r2SCAN, with independent particles predicts that BaNiOsO6 (P312) has a film's extinction coefficient k at 193 nm of 0.25 and a film's refractive index n at 193 nm of 1.72.
r2SCAN, with independent particles predicts that CN₂Ti₃ (P3̄m1) has a film's extinction coefficient k at 193 nm of 2.09 and a film's refractive index n at 193 nm of 2.19.
r2SCAN+rVV10, with independent particles gives BiCaMg (Pnma) a film's extinction coefficient k at 193 nm of 1.86, a film's refractive index n at 193 nm of 0.84 and a thickness for an optical density of 3 at 193 nm of 62 nm.
r2SCAN+rVV10, with independent particles gives Sb₃ZnZr₂ (P4̄m2) a film's extinction coefficient k at 193 nm of 2.46 and a film's refractive index n at 193 nm of 1.28.